formula	symmetry	case	method	remark	result
tetragonal Hf₈In	I4/mmm	using the Ti₈In cell parameters	mBEEF	-	density of states within about 0.2 eV of the Fermi energy 0.801 states/eV per atom
tetragonal NpOSe	P4/nmm	[100] axis strained uniaxially by +2.4%	r2SCAN meta-GGA	doubtful: the cells may be in different spin or electronic states, so their differences needn't come from the stated change	density of states within about 0.2 eV of the Fermi energy 0.079 states/eV per atom; spin polarisation in the vicinity of the Fermi level 82.79 %; largest on-site spin moment 3.130 μ_B